crystal; space group; case; method; remark; formation energy [eV]
tetragonal Pt6AgIn; P4/mmm, tetragonal; neutral indium vacancy, 32 atoms per supercell, pure elements as reference; HSE06; doubtful: it includes the strain energy of another functional's geometry; 3.03
tetragonal La5Ag2Zn; I4/mcm, tetragonal; neutral antisite lanthanum on the silver sublattice, 32 atoms per supercell, pure elements as reference; MS1; doubtful: it includes the strain energy of another functional's geometry; 0.80
orthorhombic In3GaAl3P7; Imm2, orthorhombic; neutral antisite indium on the aluminum sublattice (site 1 of 3), 28 atoms per supercell, pure elements as reference; r2SCAN; -; 0.74
monoclinic HfTi4NbN6; Pm, monoclinic; neutral nitrogen vacancy (next to 1 Nb and 5 Ti), 24 atoms per supercell, pure elements as reference; PBEsol; -; 2.68